DFT results

Zr2TiPd3GeSi2 (Imm2)
functional: WC
remark: doubtful: it includes the strain energy of another functional's geometry
mixing energy relative to Ti3Pd3GeSi2 and Zr3Pd3GeSi2 in the Imm2 structure: 8.628 meV/atom